AmRe3O12 [P6_3/m] was studied in r2SCAN meta-GGA, where its electrons per atom (filled shells, Am 6d) equals 1.1, its band centre from the valence band top (filled shells, Am 6d) equals -5.21 eV, its electrons per atom (filled shells, Am 5f) equals 6.1, its band centre from the valence band top (filled shells, Am 5f) equals -0.45 eV, its electrons per atom (filled shells, Re 5d) equals 3.8 and its band centre from the valence band top (filled shells, Re 5d) equals -5.95 eV.
Within r2SCAN meta-GGA, Ca2Pd3Au4 [Fmmm] is found to have an electrons per atom (filled shells, Pd 4d) of 9.5, a band centre from the Fermi level (filled shells, Pd 4d) of -2.59 eV, an electrons per atom (filled shells, Au 5d) of 9.8 and a band centre from the Fermi level (filled shells, Au 5d) of -4.26 eV.
K2PuI4Br2 [C2/m] was studied in r2SCAN+U, where its electrons per atom (filled shells, K 3p) equals 6.0, its band centre from the valence band top (filled shells, K 3p) equals -13.09 eV, its electrons per atom (filled shells, Pu 6d) equals 2.4, its electrons per atom (filled shells, Pu 5f) equals 5.0, its band centre from the valence band top (filled shells, Pu 5f) equals -2.01 eV and its electrons per atom (filled shells, I 5p) equals 5.3.
Within r2SCAN meta-GGA, YbGeF7 [P2_1] is found to have an electrons per atom (filled shells, Ge 4p) of 0.7, a band centre from the valence band top (filled shells, Ge 4p) of -5.39 eV, an electrons per atom (filled shells, F 2p) of 5.6 and a band centre from the valence band top (filled shells, F 2p) of -2.96 eV.
Within r2SCAN meta-GGA, MgCo3P2 [C2/m] is found to have an electrons per atom (filled shells, Co 3d) of 8.0, a band centre from the Fermi level (filled shells, Co 3d) of -2.00 eV, an electrons per atom (filled shells, P 3p) of 3.9 and a band centre from the Fermi level (filled shells, P 3p) of -5.21 eV.
Ba2ZnBiSb [P21/m] was studied in r2SCAN+rVV10, where its electrons per atom (filled shells, Ba 5p) equals 6.0, its band centre from the valence band top (filled shells, Ba 5p) equals -13.71 eV, its electrons per atom (filled shells, Zn 3d) equals 10, its band centre from the valence band top (filled shells, Zn 3d) equals -7.45 eV, its electrons per atom (filled shells, Bi 6s) equals 1.9 and its band centre from the valence band top (filled shells, Bi 6s) equals -10.61 eV.
Within r2SCAN meta-GGA, Ba2CeYO6 [P2_1/c] is found to have an electrons per atom (filled shells, Y 4d) of 1.3, a band centre from the Fermi level (filled shells, Y 4d) of -1.92 eV, an electrons per atom (filled shells, O 2p) of 4.9 and a band centre from the Fermi level (filled shells, O 2p) of -1.30 eV.
Within r2SCAN meta-GGA, Ca4MgZn3 [R-3m] is found to have an electrons per atom (filled shells, Zn 3d) of 10 and a band centre from the Fermi level (filled shells, Zn 3d) of -7.11 eV.